Q: What does harmonic transition-state theory on optB88-vdW//rev-vdW-DF2 give for the reaction SiH3Cl* → SiH2Cl* + H* on W(110) (remark: the same calculation in rev-vdW-DF2 missed its lab check on barriers; it probably has a faster way to split)?
A: The log10 of the forward rate coefficient in s⁻¹ at 200 °C is 12.9, the log10 of the forward rate coefficient in s⁻¹ at 300 °C is 12.9, the log10 of the forward rate coefficient in s⁻¹ at 400 °C is 12.9, the log10 of the site-normalized backward rate constant in s⁻¹ at unit coverages, 300 °C is 9.5 and the log10 γ at 300 °C, γ = reaction probability per gas-surface collision is 0.0.

Q: What does harmonic transition-state theory on r2SCAN+rVV10//rev-vdW-DF2 give for the step CpTiCl3 + Al(CH3)2Cl -> CpTiCl2 + Al(CH3)2Cl2 (all species adsorbed) on Al-terminated gamma-TiAl(110) (remark: the same calculation in rev-vdW-DF2 missed its lab check on barriers; the energy of spin polarization is rev-vdW-DF2's; the program warned about an electronic state; a lower minimum lies just before the saddle; only an estimate, as no saddle converged; the slab's lower magnetic state isn't used; further bonds break past the saddle)?
A: The 200 °C forward rate constant per site at unit coverages, log10(k/s⁻¹) is 9.8, the 300 °C forward rate constant per site at unit coverages, log10(k/s⁻¹) is 10.0 and the 400 °C forward rate constant per site at unit coverages, log10(k/s⁻¹) is 10.2.

Task: estimate the harmonic transition-state theory on RPBE//rev-vdW-DF2 result for the formation of AlH* and CH3CH(CH3)O* from AlH(CH3CH(CH3)O)* on the Al3Ti(110) surface terminated by Al atoms (remark: the saddle has no imaginary mode on a rigid slab).
Answer: log10 of the forward rate coefficient in s⁻¹ at 200 °C 5.9, log10 of the forward rate coefficient in s⁻¹ at 300 °C 7.0, log10 of the forward rate coefficient in s⁻¹ at 400 °C 7.8 and log10 of the site-normalized backward rate constant in s⁻¹ at unit coverages, 300 °C 10.4

Task: estimate the harmonic transition-state theory on RPBE//rev-vdW-DF2 result for *BH2F → *BH2 + *F over Mo(321).
Answer: log10 of the forward rate coefficient in s⁻¹ at 200 °C 9.4, log10 of the forward rate coefficient in s⁻¹ at 300 °C 10.0, log10 of the forward rate coefficient in s⁻¹ at 400 °C 10.4, log10 of the site-normalized backward rate constant in s⁻¹ at unit coverages, 300 °C -1.4 and log10 γ at 300 °C, γ = reaction probability per gas-surface collision 0.0

Q: What does harmonic transition-state theory on optB88-vdW//rev-vdW-DF2 give for the reaction CH2CHNH2* → CH2CHNH* + H* on Al/Ni-terminated NiAl(110) (remark: the same calculation in rev-vdW-DF2 missed its lab check on barriers)?
A: The log10 of the forward rate coefficient in s⁻¹ at 200 °C is 5.7, the log10 of the forward rate coefficient in s⁻¹ at 300 °C is 6.9, the log10 of the forward rate coefficient in s⁻¹ at 400 °C is 7.9, the log10 of the site-normalized backward rate constant in s⁻¹ at unit coverages, 300 °C is 4.9 and the log10 γ at 300 °C, γ = reaction probability per gas-surface collision is -4.4.

Q: What does harmonic transition-state theory on RPBE//rev-vdW-DF2 give for *RuF5 + *AlH3 → *AlH3F + *RuF4 on Al-terminated RuAl(100)?
A: The 200 °C forward rate constant per site at unit coverages, log10(k/s⁻¹) is 5.2, the 300 °C forward rate constant per site at unit coverages, log10(k/s⁻¹) is 6.7, the 400 °C forward rate constant per site at unit coverages, log10(k/s⁻¹) is 7.7 and the log10 of the site-normalized backward rate constant in s⁻¹ at unit coverages, 300 °C is -12.2.

Task: estimate the harmonic transition-state theory on optB88-vdW//rev-vdW-DF2 result for the reaction Si2H6* → 2 SiH3* on Sc/Si-terminated ScSi(010) (axes c < a < b) (remark: the same calculation in rev-vdW-DF2 missed its lab check on barriers; the barrier may be too low, as DFT didn't follow the whole path; an earlier saddle may be higher; the saddle is mainly another motion than the bond's breaking).
Answer: log10 of the forward rate coefficient in s⁻¹ at 200 °C 8.1, log10 of the forward rate coefficient in s⁻¹ at 300 °C 9.0, log10 of the forward rate coefficient in s⁻¹ at 400 °C 9.7, log10 of the site-normalized backward rate constant in s⁻¹ at unit coverages, 300 °C 5.5 and log10 γ at 300 °C, γ = reaction probability per gas-surface collision 0.0

Q: What does harmonic transition-state theory on r2SCAN+rVV10//rev-vdW-DF2 give for the reaction ScCl3* + AlH2* → AlH2Cl* + ScCl2* on the Al/Sc-terminated Al3Sc(111) surface (remark: the same calculation in rev-vdW-DF2 missed its lab check on barriers; the saddle is only one stage's, and another may be higher; DFT didn't follow the whole path)?
A: The 200 °C forward rate constant per site at unit coverages, log10(k/s⁻¹) is 3.0, the 300 °C forward rate constant per site at unit coverages, log10(k/s⁻¹) is 4.8, the 400 °C forward rate constant per site at unit coverages, log10(k/s⁻¹) is 6.1 and the log10 of the site-normalized backward rate constant in s⁻¹ at unit coverages, 300 °C is 13.1.